First-principles data

## LiYS2 [R-3m, no. 166]
r2SCAN+rVV10, quasi-harmonic to first order results
r2SCAN-calculated average linear thermal expansivity at T = 300 K: 21.9 10⁻⁶/K
thermodynamic Gruneisen parameter γth at T = 300 K from the r2SCAN meta-GGA: 1.77
isochoric temperature derivative of pressure at 300 K from r2SCAN: 3.31 MPa/K

## perovskite strontium ferrate(IV)
r2SCAN, quasi-harmonic to first order results
r2SCAN-calculated average linear thermal expansivity at T = 300 K: 15.8 10⁻⁶/K
mean αL (r²SCAN, 300–1000 K): 17.5 10⁻⁶/K
thermodynamic Gruneisen parameter γth at T = 300 K from the r2SCAN meta-GGA: 2.40
isochoric temperature derivative of pressure at 300 K from r2SCAN: 7.39 MPa/K

## TiCoRuAl [F-43m, no. 216]
r2SCAN, quasi-harmonic to first order results
r2SCAN-calculated average linear thermal expansivity at T = 300 K: 6.9 10⁻⁶/K
mean αL (r²SCAN, 300–1000 K): 7.6 10⁻⁶/K
thermodynamic Gruneisen parameter γth at T = 300 K from the r2SCAN meta-GGA: 1.57
isochoric temperature derivative of pressure at 300 K from r2SCAN: 4.39 MPa/K

## Mg2Pd5 [C2/m, no. 12]
r2SCAN, quasi-harmonic to first order results
r2SCAN-calculated average linear thermal expansivity at T = 300 K: 13.7 10⁻⁶/K
mean αL (r²SCAN, 300–1000 K): 14.2 10⁻⁶/K
thermodynamic Gruneisen parameter γth at T = 300 K from the r2SCAN meta-GGA: 2.10
isochoric temperature derivative of pressure at 300 K from r2SCAN: 5.40 MPa/K